Calculations on CoRbO2 in P2_1/c, monoclinic with r2SCAN+U+rVV10 yield a maximum atomic magnetic moment μ_max of 2.70 μ_B, a saturation magnetization of 0.00 T and an energy advantage of parallel spin alignment over the best alternative arrangement of -176 meV per magnetic atom.
Calculations on BiEu3N in Pm-3m, cubic with r2SCAN yield a maximum atomic magnetic moment μ_max of 6.67 μ_B, a saturation magnetization of 1.89 T, an absolute value of the spin polarization at EF of 97 % and an energy advantage of parallel spin alignment over the best alternative arrangement of 44 meV per magnetic atom.
Calculations on V4K2F13 in I4/mmm, tetragonal with r2SCAN yield a maximum atomic magnetic moment μ_max of 1.83 μ_B and a saturation magnetization of 0.00 T.
Calculations on IrMgSr2O6 in I4/m, tetragonal with r2SCAN+rVV10 yield a maximum atomic magnetic moment μ_max of 1.11 μ_B, a saturation magnetization of 0.00 T and an energy advantage of parallel spin alignment over the best alternative arrangement of -85 meV per magnetic atom.
Calculations on Mn3B in I4/mcm, tetragonal with r2SCAN yield a maximum atomic magnetic moment μ_max of 3.06 μ_B, a saturation magnetization of 0.00 T, an absolute value of the spin polarization at EF of 0.0 % and an energy advantage of parallel spin alignment over the best alternative arrangement of -227 meV per magnetic atom.
With r2SCAN, we obtain for NiFeMnH3 in Cmmm, orthorhombic a maximum atomic magnetic moment μ_max of 2.85 μ_B, a saturation magnetization of 1.78 T, an absolute value of the spin polarization at EF of 38 % and an energy advantage of parallel spin alignment over the best alternative arrangement of 62 meV per magnetic atom.
With r2SCAN, we obtain for CrNiLi2O4 in Imma, orthorhombic (remark: the magnetic order is undecided) a maximum atomic magnetic moment μ_max of 2.15 μ_B, a saturation magnetization of 0.69 T, an absolute value of the spin polarization at EF of 100 % and an energy advantage of parallel spin alignment over the best alternative arrangement of 2 meV per magnetic atom.
Calculations on Ni2TeO6 in P312 with r2SCAN yield a maximum atomic magnetic moment μ_max of 1.60 μ_B, a saturation magnetization of 0.00 T and an energy advantage of parallel spin alignment over the best alternative arrangement of -7 meV per magnetic atom.